Simulation summary

1. Ta2Ir (I4/mmm), on the lattice of Zr2Ir: GGA-PBEsol (remark: without LO-TO splitting) highest Γ-point phonon frequency 125 cm^-1
2. HfFeS2 (P-31m): HSE06 (remark: not the ground state) net spin moment 0.50 μB per atom
3. tetragonal Mo$_5$TaZr$_2$ (I4/mmm, No. 139): PET-OMAD-S (machine-learned potential) (remark: without LO-TO splitting) highest Γ-point phonon frequency 232 cm^-1
4. tetragonal Al$_3$As$_2$Sb (I$\bar{4}$m2, No. 119): PBEsol on HSE06 bands + spin-orbit coupling μ$_h$ in the basal plane at 300 K 677.1 cm2/V·s, mobility of holes in the c direction at 300 K 342.7 cm2/V·s, average hole drift mobility in the plane of strain at 300 K 677.1 cm2/V·s, μ$_h$,⊥ (⊥ to strained plane, T = 300 K) 342.7 cm2/V·s
5. Hf2SnS4Se2 (P-3m1), +5.4% shear strain between [0001] and [1-100]: MACE-MPA-0+D3(BJ) (machine-learned potential) softest optical mode frequency at q = 0 (negative if unstable) 10.22 cm^-1
6. orthorhombic ordered ZnS$_{0.2}$Te$_{0.8}$ (Imm2, No. 44): LDA m$_e$* 0.10 m_e
7. Al5N2P2As (R3m), -3% uniaxial strain along [1-100], other dimensions held: r2SCAN+rVV10 density of electronic states g(E) within roughly 0.2 eV on either side of the Fermi level 0.047 states/eV per atom, energy relative to the unstrained structure 8.453 meV/atom, uniaxial stress σ (positive in tension) -5.564 GPa
8. La2Zn2AsSbO2 (P4mm), +2.4% biaxial strain in the (001) plane: MACE-MPA-0 (machine-learned potential) mean atomic volume 20.6 Å³/atom